{"formula": "HfAu2Zn", "case": "(110)-cut slab, thickness t ≈ 9 Å", "xc": "DFT-r2SCAN", "density of states within about 0.2 eV of the Fermi level [states/eV per atom]": 0.528}
{"formula": "Hf4C2AsS", "sg": "P-6m2", "case": "Bi substituting for As, 1 in 4", "xc": "OFR2", "density of states within about 0.4 eV of the Fermi level [states/eV per atom]": 0.327}
{"formula": "Pt5Ge2", "sg": "No. 15", "xc": "DFT-r2SCAN", "shortest distance between two atoms [Å]": 2.462}
{"formula": "HfTi6Sn4", "sg": "No. 166", "xc": "PET-OMat-S (machine-learned potential)", "formation energy [eV per atom]": -0.36}